Calculated properties

With r²SCAN+rVV10, we obtain for vacancy-compensated La-doped Pca2₁ ZrO2, La on 6.25% of cation sites and vacancies on 1.56% of O sites (clamped to the polar phase's (001) plane at -2% biaxial strain, in its own lowest orientation, one quasi-random Zr30La2O63 cell) a cell volume divided by the number of cation sites of 34.45 Å^3 and an average in-plane normal stress, (σ1 + σ2)/2, tension positive of -1.1 GPa. Calculations on copper-doped ZnSe (F-43m) with a dopant concentration of 6.9×10²⁰ atoms/cm³ (3.12% of the zinc replaced) (periodic array of neutral dopants, at the undoped r2SCAN lattice, no spin-orbit coupling) with r2SCAN (remark: not checked against measurements; its carriers are neither clearly free nor bound; the valence band edge is ill-defined) yield a calculated mean energy of the minority-spin Cu d level in the gap (above the valence band edge) of 0.060 eV, a calculated bottom of the minority-spin Cu d level in the gap (above the valence band edge) of -0.31 eV, a calculated top of the minority-spin Cu d level in the gap (above the valence band edge) of 0.230 eV, a filling of the minority-spin Cu d level in the gap of 73 % and a share on Cu of the minority-spin Cu d level in the gap of 43 %. Calculations on a C dangling bond (backed by three C) with added H near the interface of SiO2 on diamond(111) (0.9 Å into the diamond from interface 1) with r2SCAN (remark: one site in one model; shallow levels aren't counted; a lower structure may be missing) yield a stable charge across the gap of diamond of 0.00 e. With PBEsol ΔSCF on HSE06 geometries, we obtain for an O atom (bonded to 1 H at 0.98 Å, 1 Si at 1.64 Å and 1 Hf at 2.30 Å; bonded to the added H; 0.7 Å into the amorphous SiO2 from the interface) at an O vacancy with added H (charge +3; 1.4 Å into the amorphous SiO2 from the interface) in a stack of interface model of orthorhombic Hf0.5Zr0.5O2(100) on a-SiO2 (remark: atoms' shifts narrowly missed their lab check; one small model of the interface; the alloy is an ordered stand-in; includes a wider rearrangement of the stack; atoms move off their sites; the passivant doesn't stay bonded at the defect) a defect-induced shift in the O 1s binding energy of the same atom of 3.27 eV, an initial-state component of the O 1s CLS vs. the same atom in the defect-free cell of 2.66 eV and a final-state contribution to the O 1s core-level shift relative to the same atom without the defect of 0.61 eV. With HSE06-D3(BJ)//r²SCAN+rVV10 with a ωB97M-V cluster correction, we obtain for the reaction N-H* + P(NMe2)3 → N-P(NMe2)2* + HNMe2 (first ligand exchange) on β-Si3N4(0001) (NH2: 6.0/nm², NH: 6.0/nm²) (1.50 nm² cell) (remark: r2SCAN+rVV10 missed its lab check on barriers) an E_act (adsorbed reactants → TS) of 2.02 eV, a transition-state energy relative to the separated reactants of 1.35 eV, an Ea,rev (from adsorbed products) of 2.33 eV and a largest energy rise from any state to any later state along the reaction coordinate, including product desorption of 2.02 eV. Calculations on nitrogen replacing phosphorus adjacent to hydrogen at an interstitial site in zinc-blende indium monophosphide (No. 216) (charge 0, spin 1/2, about C3v symmetry, nucleus: In with 1 H at 2.32 Å and 3 P at 2.55 Å, with the most spin) with PBEsol on HSE06 geometries (remark: the isotropic part lacks core polarization) yield an A_iso(¹¹⁵In) of 1604 MHz and an anisotropic ¹¹⁵In hyperfine interaction constant b (A∥ = a + 2b) of 109 MHz. Calculations on scandium replacing hafnium adjacent to hydrogen at an interstitial site in hafnium zirconate (HfZrO4) (No. 7) (polar orthorhombic phase, Hf and Zr in alternate (001) planes, charge +1, spin 1/2, about C1 symmetry, nucleus: Sc with 7 O at 2.05 to 2.32 Å and 1 H at 2.28 Å, part of the defect, 2.15 Å from the atom with the most spin) with r²SCAN on HSE06 geometries (remark: not checked against measurements) yield an e²qQ/h of ⁴⁵Sc of -16.5 MHz. Calculations on the removal of one surface atom as H2O(g) on F-bearing fluorinated hexagonal La2O3(0001), restructured, after 5.0 HF/nm² have adsorbed (1.20 nm² cell) with r²SCAN+rVV10 (remark: not checked against measurements; a rebuilt layer, which a real surface needn't reach; an upper bound) yield a removal energy at the easiest site found, with any ligands taken from the surface of 1.51 eV.